We ran r2SCAN+rVV10 on a two-layer MoO3 slab and found that its W_sep is 0.393 J/m2, its in-plane interlayer spring constant per unit area (k∥) is 76.7 GPa/nm and its interlayer gap measured between outermost atom centers is 0.696 Å.
We ran DFT (r2SCAN) on interstitial hydrogen at the interface between C49-TiSi2(010) and Si(001) (1.69×10¹⁴ cm⁻²) (remark: another sort of site lies lower; an idealized interface; this method failed its lab check) and found that its electron Schottky barrier height is 0.42 eV and its p-type Schottky barrier height is 0.36 eV.
When Y3Si5(0001)/Si(111) contact with Al dopant atoms on interfacial Si sites (1.3×10¹⁴ cm⁻²) is calculated with DFT (r2SCAN) (remark: an idealized interface; this method failed its lab check), the E_rel (Si site, Y3Si5 interior, main interface site = 0) is -0.04 eV.
When the crystalline V3MoC4–a-HfO2 interface, with 2 interfacial O atoms per nm² is calculated with DFT (r2SCAN) (remark: a learned potential made the glass), the metal work function after separation from the dielectric is 5.360 eV and the work of separation with slabs frozen at the interface geometry is 2.378 J/m2.
We ran r2SCAN+rVV10 with HSE06 band edges on an Y6WO12(11-20)/PdSe2(001) junction and found that its valence band step from the substrate to the film is -0.54 eV.
We ran r2SCAN with HSE06 band edges on an YIn/Ge(100) stack (remark: this method failed its lab check) and found that its electron barrier height is 0.35 eV and its hole barrier height is 0.30 eV.
When ThRh3(100)/InGaSb2(001) [zincblende (100)] is calculated with r2SCAN+rVV10 with HSE06 band edges (remark: this method failed a lab check: a barrier's change between two metals on one substrate), the electron barrier height is 0.07 eV and the hole barrier height is 0.05 eV.
We ran r2SCAN with HSE06's opening on a-SiO2/largely crystalline HfO2 with a layer of (Ca,Ce)Ox, Ca:Ce = 50:50, at 10.9×10¹⁴ cations/cm² (remark: a learned potential made the glass; this method failed its lab check) and found that its calculated band gap of the slab is 2.714 eV.
We ran r2SCAN+rVV10 on Fm-3m ThN(100) on Pnma CsPbBr3(010) and found that its shortest nearest-neighbor distance across the interface is 3.05 Å and its interface dipole (ID) is -2.69 eV.
We ran r2SCAN+rVV10 on Nb(110) on ZrO2(001) (tetragonal zirconia structure) and found that its separation between the metal and substrate slabs is 1.40 Å.
When ML MoSe2 in contact with Sc(0001) is calculated with r2SCAN+rVV10 with HSE06 band edges (remark: this method failed a lab check: a barrier's change between two contacts, against spectra), the electron barrier height is 0.573 eV and the hole barrier height is 1.233 eV.
We ran r2SCAN+rVV10 on Ag3Sn(100)/YVO4(110) and found that its shortest nearest-neighbor distance across the interface is 2.31 Å and its interface dipole (ID) is -0.22 eV.
We ran r2SCAN+rVV10 on PrMg2(110)/La2Zr2O7(110) (remark: this method failed a lab check: work of separation) and found that its ideal work of separation is 1.00 J/m2.
When a HgCdTe2(100) [zincblende (110)]/CdTe(110) junction, lattice match 2 is calculated with r2SCAN+rVV10 with dielectric-dependent hybrid r2SCAN band edges (remark: not checked against measurements), the valence band step from the substrate to the film is 0.33 eV and the conduction band step from the substrate to the film is -0.79 eV.
When Ni3Ge(111)/TeO2(101) is calculated with r2SCAN+rVV10 with HSE06 band edges (remark: this method failed a lab check: a barrier's change between two metals on one substrate), the electron barrier height is 1.66 eV and the hole barrier height is 2.47 eV.
We ran r2SCAN+rVV10 on InGaAs2(112) [zincblende (110)]/CaMg2N2(10-11) and found that its ideal work of separation is 0.61 J/m2, its shortest nearest-neighbor distance across the interface is 2.02 Å and its interface dipole (ID) is 1.61 eV.